crystal & space group & system & theory & remark & result & measured \\
\hline
SnSc$_2$MgN$_4$ & Pmm2, No. 25 & neutral vacant tin site, 32 atoms per supercell & r2SCAN & doubtful: the moment doesn't fit the electron count, so bands are partly filled on this k-mesh & total spin moment m$_s$ of the cell 3.862 μB; maximum local spin moment 1.108 μB & - \\
Ni$_4$Si & I4/m, No. 87 & (110) face, 7.7 Å thick & HSEsol & doubtful: it includes the strain energy of another functional's geometry & surface energy γ 2.64 J m⁻² & - \\
CuGePSe & R3m, No. 160 & - & OFR2 & - & density of states within about 0.2 eV of the Fermi energy 0.160 states/eV per atom; avg. Fermi velocity v$_F$ 3.878 10⁵ m/s & - \\
RuMg$_3$ & I4/mmm, No. 139 & (100) face, 6.1 Å thick & HSE06 & doubtful: the cell's symmetry or starting geometry may have kept it from a lower structure & work function Φ 3.67 eV & - \\
Zn$_3$BeSeS$_3$ & R3m, No. 160 & - & HSE06 & - & ΔE$_f$ -0.96 eV/atom & - \\
Ni$_2$TiSi$_2$ & I4/mmm, No. 139 & neutral titanium-on-silicon antisite, 25-atom supercell, elemental reference states & LDA & doubtful: it includes the strain energy of another functional's geometry & E$_{form}$ 2.02 eV & - \\
Sn$_4$CrSe$_8$ & R$\bar{3}$m, No. 166 & neutral vacant tin site (site 1 of 2), 26 atoms per supercell & PBEsol & - & density of states within about 0.4 eV of the Fermi energy 0.300 states/eV per atom; spin polarisation near the Fermi level 20.82 %; total spin moment m$_s$ of the cell 5.782 μB; maximum local spin moment 2.651 μB & - \\
Al (aluminum) & I4/mmm, No. 139 & - & PBEsol & - & ρ 2.760 g/cc & Al (fcc, Fm-3m): density 2.71 g/cm³ (293 K) \\
Nb$_2$TaGe$_6$ & C222, No. 21 & zirconium atom occupying a tantalum lattice site, 1-in-4 replacement & r2SCAN & - & substitution energy -0.98 eV & - \\
Sn$_3$GeSSe$_7$ & P3m1, No. 156 & bismuth atom occupying a selenium lattice site (site 6 of 7), 1-in-21 replacement & rev-vdW-DF2 & doubtful & substitution energy 0.81 eV & - \\
ZnCaBa & P4/nmm, No. 129 & (110) face, 10.9 Å thick & HSE12s & doubtful: it includes the strain energy of another functional's geometry & surface energy γ 0.41 J m⁻² & - \\
RuLaMg & P31m, No. 157 & neutral vacant lanthanum site, 27 atoms per supercell & PBEsol & - & density of states within about 0.4 eV of the Fermi energy 0.602 states/eV per atom & - \\